{"formula": "tetragonal ordered In0.25Ga0.75N", "sg": "No. 121", "case": "Ga-site Mg", "xc": "the study of a defect (r2SCAN, against HSE06's band edges, with one trapped carrier's self-interaction removed)", "E_form (mid-gap Fermi level, growth conditions favoring the defect) [eV]": 0.85}